formula & system & theory & remark & result \\
\hline
amorphous mixed oxide of indium, gallium and zinc in the atomic proportions 4:2:3 & O atom (bonded to 1 Ga and 2 Zn at 1.80 to 2.03 Å), quenched structure 3, no defects & LAK on r2SCAN geometries & such values missed their lab check; a learned potential made the glass & ¹⁷O quadrupole coupling C_Q (eQV_zz/h) 4.48 MHz \\
amorphous In-Zn-O with In:Zn = 1:1 & O atom (bonded to 4 In; 2.67 Å from the defect) at an O vacancy holding two H (charge +2; as one H on metal and a hydroxyl; the missing O was bonded to 4 In; nearest metals In at 2.0 Å, In at 2.1 Å, In at 2.4 Å, In at 2.6 Å and In at 3.5 Å) & r²SCAN & such values missed their lab check; a learned potential made the glass & ¹⁷O quadrupole coupling C_Q (eQV_zz/h) 2.13 MHz; electric-field-gradient (EFG) asymmetry η 0.76 \\
amorphous mixed oxide of indium, gallium and zinc in the atomic proportions 1:3:2 & O atom (bonded to 2 Ga and 1 Zn; 2.28 Å from the defect) at interstitial H (charge -1; as a hydroxyl; nearest metals Zn at 2.6 Å, In at 2.6 Å, In at 2.7 Å, Ga at 3.0 Å and Ga at 3.1 Å) & HSE06 on r2SCAN geometries & such values missed their lab check; a learned potential made the glass; metals trap two of the electrons, and in HSE06 such forms are almost never as stable as charge +1 & ¹⁷O quadrupole coupling C_Q (eQV_zz/h) 4.06 MHz \\
amorphous InGaZnO4 (cooled at 270 K/ps) & O atom (bonded to 2 In and 1 Zn; 2.98 Å from the defect) at an O vacancy holding one H (charge -1; as H on metal; the missing O was bonded to 1 In and 3 Zn; nearest metals In at 1.6 Å, In at 1.8 Å, Zn at 2.0 Å, Zn at 3.6 Å and In at 3.9 Å) & LAK on r2SCAN geometries & such values missed their lab check; a learned potential made the glass; metals trap two of the electrons, and in HSE06 such forms are almost never as stable as charge +1; includes a lasting rearrangement of the glass & ¹⁷O quadrupole coupling C_Q (eQV_zz/h) 3.49 MHz \\
Ga$_{2}$O$_{3}$ in the amorphous phase & O atom (bonded to 3 Ga; 2.86 Å from the defect) at an O vacancy holding one H (charge +1; as H on metal; the missing O was bonded to 3 Ga; nearest metals Ga at 1.7 Å, Ga at 1.9 Å, Ga at 2.1 Å, Ga at 3.3 Å and Ga at 3.4 Å) & r²SCAN & such values missed their lab check; a learned potential made the glass & ¹⁷O quadrupole coupling C_Q (eQV_zz/h) 6.49 MHz; electric-field-gradient (EFG) asymmetry η 0.34 \\
amorphous mixed oxide of indium, gallium and zinc in the atomic proportions 2:1:3 & O atom (bonded to 2 In, 1 Ga and 1 Zn at 1.94 to 2.24 Å), quenched structure 2, no defects & r2SCAN with semicore states & such values missed their lab check; a learned potential made the glass & ¹⁷O quadrupole coupling C_Q (eQV_zz/h) 2.61 MHz \\
amorphous mixed oxide of indium, gallium and zinc in the atomic proportions 3:2:1 & O atom (bonded to 2 In and 1 Zn; 3.55 Å from the defect) at interstitial H (charge -1; as a hydroxyl; nearest metals Ga at 2.4 Å, Zn at 2.6 Å, In at 2.7 Å, Ga at 2.8 Å and In at 2.9 Å) & LAK on r2SCAN geometries & such values missed their lab check; a learned potential made the glass; it may ionize in a larger cell; metals trap two of the electrons, and in HSE06 such forms are almost never as stable as charge +1 & ¹⁷O quadrupole coupling C_Q (eQV_zz/h) 5.13 MHz \\
amorphous mixed oxide of indium, gallium and zinc in the atomic proportions 1:2:1 & O atom (bonded to 3 Ga; 2.92 Å from the defect) at an O vacancy (charge +2; the missing O was bonded to 3 Ga; nearest metals Ga at 2.0 Å, Ga at 2.1 Å, Ga at 2.2 Å, Zn at 2.7 Å and Zn at 3.1 Å) & r²SCAN & such values missed their lab check; a learned potential made the glass & ¹⁷O quadrupole coupling C_Q (eQV_zz/h) 5.88 MHz; electric-field-gradient (EFG) asymmetry η 0.27 \\
amorphous mixed oxide of indium, gallium and zinc in the atomic proportions 4:1:1 & O atom (bonded to 3 In and 1 Zn; 3.55 Å from the defect) at an O vacancy (charge +2; the missing O was bonded to 2 In and 2 Ga; nearest metals Ga at 2.2 Å, In at 2.3 Å, In at 2.5 Å, Ga at 2.8 Å and Zn at 3.3 Å) & r²SCAN & such values missed their lab check; a learned potential made the glass; includes a lasting rearrangement of the glass & ¹⁷O quadrupole coupling C_Q (eQV_zz/h) 3.14 MHz; electric-field-gradient (EFG) asymmetry η 0.68 \\
amorphous mixed oxide of indium, gallium and zinc in the atomic proportions 2:3:1 & O atom (bonded to 1 In and 2 Ga; 2.70 Å from the defect) at an O vacancy holding one H (charge +1; as H on metal; the missing O was bonded to 2 In and 1 Ga; nearest metals Ga at 1.7 Å, In at 2.1 Å, In at 3.3 Å, In at 3.5 Å and Ga at 3.6 Å) & LAK on r2SCAN geometries & such values missed their lab check; a learned potential made the glass & ¹⁷O quadrupole coupling C_Q (eQV_zz/h) 2.91 MHz \\
amorphous mixed oxide of indium, gallium and zinc in the atomic proportions 10:1:1 & O atom (bonded to 3 In and 1 Ga; 3.26 Å from the defect) at interstitial H (charge +1; as a hydroxyl; nearest metals In at 2.7 Å, In at 2.7 Å, In at 2.8 Å, In at 2.8 Å and In at 2.9 Å) & LAK on r2SCAN geometries & such values missed their lab check; a learned potential made the glass; the sign means little, as η is near 1 & ¹⁷O quadrupole coupling C_Q (eQV_zz/h) 2.04 MHz \\
amorphous In-Zn oxide (In:Zn = 2:1) & O atom (bonded to 4 In at 2.12 to 2.27 Å), defect-free, quenched sample 1 & HSE06 on r2SCAN geometries & such values missed their lab check; a learned potential made the glass & ¹⁷O quadrupole coupling C_Q (eQV_zz/h) 1.99 MHz \\
amorphous mixed oxide of indium, gallium and zinc in the atomic proportions 5:1:3 & O atom (bonded to 2 In and 1 Ga; 2.87 Å from the defect) at an O vacancy holding one H (charge +1; as H on metal; the missing O was bonded to 2 In and 1 Zn; nearest metals In at 2.1 Å, In at 2.1 Å, Zn at 2.2 Å, In at 3.2 Å and Zn at 3.2 Å) & LAK on r2SCAN geometries & such values missed their lab check; a learned potential made the glass & ¹⁷O quadrupole coupling C_Q (eQV_zz/h) 3.83 MHz \\
amorphous Ga-Zn-O with Ga:Zn = 5:1 & O atom (bonded to 3 Ga; 3.41 Å from the defect) at interstitial H (charge -1; as H on metal; nearest metals Ga at 1.6 Å, Ga at 2.4 Å, Ga at 2.9 Å, Ga at 3.0 Å and Zn at 3.1 Å) & r²SCAN & such values missed their lab check; a learned potential made the glass; usually not the lowest form at this charge & ¹⁷O quadrupole coupling C_Q (eQV_zz/h) 6.38 MHz; electric-field-gradient (EFG) asymmetry η 0.85 \\
amorphous mixed oxide of indium, gallium and zinc in the atomic proportions 2:1:1 & O atom (bonded to 1 In, 1 Ga and 2 Zn at 1.89 to 2.14 Å), quenched structure 6, no defects & r2SCAN with semicore states & such values missed their lab check; a learned potential made the glass & ¹⁷O quadrupole coupling C_Q (eQV_zz/h) 4.41 MHz \\
amorphous In-Ga-O with In:Ga = 3:1 & O atom (bonded to 2 In and 2 Ga; 2.67 Å from the defect) at interstitial H (charge -1; as H on metal; nearest metals In at 1.7 Å, Ga at 2.3 Å, In at 3.0 Å, Ga at 3.2 Å and Ga at 3.2 Å) & HSE06 on r2SCAN geometries & such values missed their lab check; a learned potential made the glass; the structure isn't a minimum in HSE06; usually not the lowest form at this charge; includes a lasting rearrangement of the glass & ¹⁷O quadrupole coupling C_Q (eQV_zz/h) -2.65 MHz \\
amorphous mixed oxide of indium, gallium and zinc in the atomic proportions 3:1:1 & O atom (bonded to 2 In and 1 Ga at 1.88 to 2.18 Å), quenched structure 3, no defects & LAK on r2SCAN geometries & such values missed their lab check; a learned potential made the glass & ¹⁷O quadrupole coupling C_Q (eQV_zz/h) 3.43 MHz \\
amorphous In-Zn oxide (In:Zn = 1:5) & O atom (bonded to 4 Zn; 3.48 Å from the defect) at interstitial H (charge +1; as a hydroxyl; nearest metals Zn at 2.4 Å, Zn at 2.4 Å, Zn at 2.4 Å, Zn at 2.5 Å and Zn at 2.5 Å) & HSE06 on r2SCAN geometries & such values missed their lab check; a learned potential made the glass; the sign means little, as η is near 1 & ¹⁷O quadrupole coupling C_Q (eQV_zz/h) 1.47 MHz \\
amorphous In-Ga-Zn oxide (In:Ga:Zn = 5:1:6) & O atom (bonded to 2 In, 1 Ga and 1 Zn; 3.16 Å from the defect) at an O vacancy holding one H (charge -1; as H on metal; the missing O was bonded to 3 In; nearest metals In at 1.9 Å, In at 2.2 Å, In at 2.4 Å, In at 2.5 Å and Ga at 3.6 Å) & r²SCAN & such values missed their lab check; a learned potential made the glass; it may ionize in a larger cell; metals trap two of the electrons, and in HSE06 such forms are almost never as stable as charge +1; includes a lasting rearrangement of the glass & ¹⁷O quadrupole coupling C_Q (eQV_zz/h) -2.81 MHz; electric-field-gradient (EFG) asymmetry η 0.80 \\
amorphous mixed oxide of indium, gallium and zinc in the atomic proportions 1:1:4 & O atom (bonded to 1 In, 1 Ga and 1 Zn at 1.81 to 2.15 Å), quenched structure 3, no defects & LAK on r2SCAN geometries & such values missed their lab check; a learned potential made the glass & ¹⁷O quadrupole coupling C_Q (eQV_zz/h) 4.33 MHz \\
amorphous In-Ga-O with In:Ga = 2:1 & O atom (bonded to 2 In and 1 Ga; 3.44 Å from the defect) at an O vacancy (charge 0; the missing O was bonded to 1 In and 2 Ga; nearest metals In at 1.7 Å, Ga at 1.8 Å, Ga at 2.5 Å, Ga at 3.3 Å and In at 3.4 Å) & r²SCAN & such values missed their lab check; a learned potential made the glass; includes a lasting rearrangement of the glass & ¹⁷O quadrupole coupling C_Q (eQV_zz/h) 4.54 MHz; electric-field-gradient (EFG) asymmetry η 0.34 \\
amorphous mixed oxide of indium, gallium and zinc in the atomic proportions 1:3:6 & O atom (neighbours Ga at 1.84 Å (which has 4 O), Zn at 2.04 Å (4 O), Zn at 2.06 Å (4 O), In at 2.20 Å (6 O); 3.68 Å from the defect) at an O vacancy (charge +2; the missing O was bonded to 2 In, 1 Ga and 1 Zn; nearest metals In at 2.0 Å, Zn at 2.2 Å, Ga at 2.3 Å, In at 2.7 Å and Zn at 3.3 Å) & r²SCAN & such values missed their lab check; a learned potential made the glass; includes a lasting rearrangement of the glass & ¹⁷O quadrupole coupling C_Q (eQV_zz/h) -3.28 MHz; electric-field-gradient (EFG) asymmetry η 0.53 \\
amorphous In-Zn oxide (In:Zn = 1:3) & O atom (bonded to 2 In and 2 Zn; 2.96 Å from the defect) at interstitial H (charge -1; as a hydroxyl; nearest metals Zn at 2.3 Å, Zn at 2.5 Å, Zn at 2.6 Å, In at 2.7 Å and Zn at 3.0 Å) & LAK on r2SCAN geometries & such values missed their lab check; a learned potential made the glass; it may ionize in a larger cell; metals trap two of the electrons, and in HSE06 such forms are almost never as stable as charge +1 & ¹⁷O quadrupole coupling C_Q (eQV_zz/h) 1.33 MHz \\
In$_{2}$O$_{3}$ in the amorphous phase & O atom (bonded to 4 In at 2.15 to 2.42 Å), quenched structure 4, no defects & HSE06 on r2SCAN geometries & such values missed their lab check; a learned potential made the glass & ¹⁷O quadrupole coupling C_Q (eQV_zz/h) -2.37 MHz \\